| crystal | space group | functional | magnetic moment per atom [μ_B/atom] |
|---|---|---|---|
| Co9H | I4/mmm | r2SCAN | 1.64 |